Simulation summary

| Crystal | System | Method | Remark | Core-level C 1s binding-energy shift (relative to C bonded to 4 H in gaseous CH4) [eV] |
|---|---|---|---|---|
| (101) surface of α-cristobalite SiO2 with a single-silanol density of 4.9 nm⁻² | C atom (bonded to 2 H, and to O and Si of the surface) of intact adsorbed CH2, 0.61 nm⁻² coverage | HSE06 ΔSCF on r²SCAN+rVV10 geometries | not checked against measurements; at best metastable, as a reacted form is lower | 0.63 |